First-principles data

compound & system & theory & remark & result \\
\hline
beta-Si$_{3}$N$_{4}$ (0001) (clean surface) & surface Si atom (bonded to 3 N, and to N of the adsorbate; 0.2 Å below the adsorbate-free surface's top heavy atom) beside reacted SiH3(NMe2) (split into C2H8NSi (on N and Si) and H (on Si)), at a coverage of 0.67/nm² & r²SCAN ΔSCF on r²SCAN+rVV10 geometries & its lab check passed, but had no case like this; the surface is metastable, as it has a lower form; other products may be lower & Si 2p3/2 BE (vs. E$_{vac}$ of the adsorbate-free surface, one-point calibration to experiment) 107.05 eV; ΔBE(Si 2p3/2) vs. the substrate peak 0.24 eV; initial-state Si 2p3/2 chemical shift referenced to the substrate signal 0.25 eV; final-state contribution to the Si 2p3/2 core-level shift relative to the substrate peak -0.01 eV \\
clean Ta(110) surface & Si atom (in H3NSi3; bonded to H and N, and to 2 Ta of the surface) of reacted trisilylamine (split into H3NSi3 (on Ta) and 6 × H (on Ta)), at a coverage of 0.81/nm² & r²SCAN ΔSCF on r²SCAN+rVV10 geometries & its lab check passed, but had no case like this; other products may be lower & Si 2p3/2 core-level binding energy (CLBE, Fermi-level reference, aligned to one measured peak) 99.44 eV \\